HSE06 gives Rb2CdGeSe4 [I-4] (I-4 order with 33% unlike pairs) an energy measured from that of the I-4 ordering with an unlike-pair fraction of 100% of 100.9 meV per atom.

PET-MAD-S 1.6 (machine-learned potential) predicts that CaAgAsS4 [C2] (remark: doubtful: the cells may differ in a second way, such as a distortion that only some of them made, so their differences needn't come from the stated change) has an energy measured from that of the I-4 ordering with an unlike-pair fraction of 100% of -30.88 meV per atom.